First-principles data

According to r2SCAN meta-GGA, a C dangling bond (backed by three Si) with added NH2 near the interface of Al2O3 on 4H-SiC(0001) (interface 2 (Al2O3 on the carbon face, (000-1), of 4H-SiC), 1.1 Å into the 4H-SiC) (remark: one site in one model; the site was built around H, so may be tight; a lower structure may be missing; the passivant also bonds to other atoms; its depth differs with its charge; not checked against measurements) has a passivation reaction energy (negative if exothermic) exchanging atoms with N2 molecules and H2 molecules (Fermi level at mid-gap of 4H-SiC) of -0.10 eV and a passivation reaction energy (negative if exothermic) from NH3, releasing 1/2 H2, Fermi level at mid-gap of 4H-SiC of 0.89 eV.